Simulation summary

4H-carborundum, initial space group P63mc, form 2 by DFT (PBE) (remark: doubtful: it includes the strain energy of another functional's geometry) → total energy with respect to the P3m1 structure -0.19 meV per atom